the oxidation of the Si–Ge bond in the SiGe cluster model Si(GeH3)(OH)2-GeH3 by HOCl in aqueous solution (3 further explicit waters, etchant at 1 mol/L, multistep oxidation) was studied in ωB97M-V/SMD//B3LYP-D4 (remark: this method missed its lab check), where its Gibbs free energy of the reactant complex relative to the separated reactants at 25 °C equals 20.9 kJ mol⁻¹, its G_rel of the intermediate (adduct, 25 °C, separated reactants as reference) equals 70.8 kJ mol⁻¹, its Gibbs energy of the second transition state relative to the separated reactants (Ge-O forms, Si-Ge breaks and O-Cl breaks, 25 °C) equals 86.2 kJ/mol and its Gibbs free energy of the product complex relative to the separated reactants at 25 °C equals -392.3 kJ mol⁻¹.
Within RPBE on rescaled PBEsol geometries, an isolated [110] nanowire with a diameter of 0.74 nm, made of Pt (space group Fm-3m, No. 225) (8 atoms per repeat) (remark: this method missed its lab check on elements' work functions) is found to have a Φ of 5.30 eV.
the reaction CH2NC* → CHNC* + H* on Ni-terminated δ-Ni2Si(100) (axes b < a < c) was studied in rev-vdW-DF2 (remark: not checked against measurements), where its ΔE_rxn (species adsorbed separately) equals 0.46 eV.
Within LC-ωPBE-D3(BJ)/SMD//B3LYP-D4 with no outer waters, the complexation equilibrium [Hg(H2O)6]²⁺ + C3H3N2⁻ ⇌ [Hg(C3H4N2)(OH)(H2O)]⁺ + 4 H2O in water (ligand, in any protonation state: imidazole) (remark: the same calculation in ωB97M-V/SMD missed its lab check; the method's mean absolute error on like measurements is 8.8 log units) is found to have a log10 of the stability constant at 25 °C of 35.2.
The reaction In (second layer) + Ge (top layer) → In (top layer) + Ge (second layer) (direct exchange between the top two layers; the two bonded atoms swap places directly, with no adatom or vacancy to help) on clean Si(001)-(2×1) capped with a single atomic layer of Ge (2.36 nm² cell) was studied in transition-state theory on rev-vdW-DF2//r2SCAN+rVV10 (remark: not checked against measurements), where its log10 of the rate constant in s⁻¹ at 400 °C equals 8.0, its log10 of the rate constant in s⁻¹ at 600 °C equals 9.1, its log10 of the rate constant in s⁻¹ at 800 °C equals 9.8 and its log10 of the rate constant in s⁻¹ at 1000 °C equals 10.3.
Within DD-r2SCAN, Li(Al) in α-Al2O3 (space group R-3c, No. 167) (in its lowest form at each charge) (remark: not checked against measurements) is found to have a (-/0) acceptor level above the valence band of 1.93 eV, a d(E_T − E_V)/dp, 0/-1 level of 3 meV/GPa and a d(E_C − E_T)/dp, 0/-1 level of 47 meV/GPa.
Within r2SCAN on HSE06 geometries, Fe(Sn) in tetragonal rutile SnO2 (charge -1, spin 5/2, about D2h symmetry, nucleus: O with 2 Sn at 2.04 Å and 1 Fe at 2.05 Å, 2.05 Å from the atom with the most spin, mean of 2 alike) (remark: in a test radical the isotropic part was over 25% off the all-electron value) is found to have a ¹⁷O isotropic hyperfine coupling constant of -15.8 MHz and an electron–nuclear dipolar coupling constant T for ¹⁷O (A∥ = A_iso + 2T) of -2.08 MHz.
Within LAK on r2SCAN geometries, a Ga atom (bonded to 4 O; 3.76 Å from the defect) at an O vacancy holding one H (charge +1; as H on metal; the missing O was bonded to 2 In, 1 Ga and 1 Zn; nearest metals In at 2.1 Å, Zn at 2.2 Å, Ga at 2.2 Å, In at 2.8 Å and Ga at 3.3 Å) in InGaZnO4 quenched into the amorphous state at 3 K ps⁻¹ (remark: such values missed their lab check; a learned potential made the glass; includes a lasting rearrangement of the glass) is found to have a ⁷¹Ga QCC (C_Q) of -15.4 MHz.
F(i) in monoclinic HfO2 (space group P21/c, No. 14) (net spin 2 μB at charge +1 and 1 μB at charge 0, in a metastable form at charge 0) was studied in r2SCAN + one-dimensional multiphonon theory with HSE06 coupling (remark: the same atoms are lower as another defect; one charge would lose its carrier to a band; the host also self-traps holes; from an extrapolated curve; near or past the s-wave limit, so it only shows fast capture; such values missed their lab check badly, and real capture can be far faster), where its direct multiphonon-emission cross section for valence-band hole capture at 300 K, q = 0 equals 1.8e-18 cm².
monoclinic (P21/c) Hf0.75Zr0.25O2 with Sr on 3.12% of the cation sites and compensating vacancies on 1.56% of the O sites (stress-free, one quasi-random Hf23Zr8SrO63 cell) was studied in DFT-LDA (remark: not checked against measurements), where its mean electronic dielectric constant equals 5.01.
Within RPBE//rev-vdW-DF2, the reaction CHCHC(CHC)CHCH* + O* → CHCHC(CHC)CHC* + OH* on Co(0001) is found to have a transition-state energy relative to the separately adsorbed reactants of 1.30 eV.
Within PBE0-D3(BJ), the gas-phase reaction W(NtBu)2F2 → W(NtBu)2F + F is found to have a W-F bond distance to the departing ligand in the reactant complex of 1.872 angstrom, a total Wiberg-Mayer bond order to the leaving ligand of 0.68, a relaxed bond stiffness (inverse compliance) of the bond being cleaved of 436 N/m, a Q_Bader(L), L = leaving ligand, reactant geometry of -0.68 e and a D_e (frozen fragment geometries) of 590 kJ mol⁻¹.
gaseous BCl2(NEtMe) (name: dichloro(ethylmethylamino)borane) was studied in PBE0-D3(BJ)//ωB97X-D3(BJ) (remark: not checked against measurements), where its AIE equals 8.83 eV.
A freestanding 0.62 nm thick membrane with (111) surface orientation, made of NiSi2 (space group Fm-3m, No. 225) (6 atomic layers, both faces Si-terminated and cut 0.78 Å above the next Ni layer, with 8 N atoms/nm² adsorbed in an ordered layer on the top face) was studied in r2SCAN meta-GGA (remark: the adsorbed layer is unstable against desorbing as molecules), where its Fermi-level DOS normalized per conductor atom equals 0.245 states/(eV atom).
the 180° domain wall on the (11-20) plane in wurtzite GaP (the armchair inversion boundary, at -3% biaxial strain across the polar axis) was studied in GGA-PBEsol (remark: not checked against measurements), where its E_DW equals 338.9 mJ/m², its areal energy barrier for rigid domain-wall motion by one step equals 332.5 mJ/m² and its change in polarization across the domain wall equals 201.2 μC/cm2.
Hf(i) in diamond cubic Si (charge +1, spin 3/2, about Td symmetry, nucleus: Si with 4 Si at 2.34 to 2.46 Å and 1 Hf at 2.80 Å, 2.8 Å from the atom with the most spin, mean of 6 alike) was studied in DD-PBE0 on HSE06 geometries (remark: the isotropic part lacks core polarization), where its ²⁹Si isotropic hf coupling (A_xx + A_yy + A_zz)/3 equals 0.35 MHz and its silicon-29 dipolar hyperfine coupling constant (A∥ − A_iso)/2 equals -3.78 MHz.